Simulation summary

| crystal | case | theory | remark | ¹⁷O quadrupolar coupling constant C_Q [MHz] | electric field gradient asymmetry parameter |
|---|---|---|---|---|---|
| amorphous InGaZnO4 | O atom (of a hydroxyl; neighbours Ga at 1.97 Å (which has 5 O), Ga at 2.09 Å (5 O), Zn at 2.35 Å (5 O); H at 0.971 Å; 0.97 Å from the defect) at interstitial H (charge -1; as a hydroxyl; nearest metals Ga at 2.5 Å, Ga at 2.5 Å, Ga at 2.8 Å, Ga at 2.9 Å and In at 3.0 Å) | LAK on r2SCAN geometries | such values missed their lab check; a learned potential made the glass; metals trap two of the electrons, and in HSE06 such forms are almost never as stable as charge +1; includes a lasting rearrangement of the glass | -6.87 | 0.21 |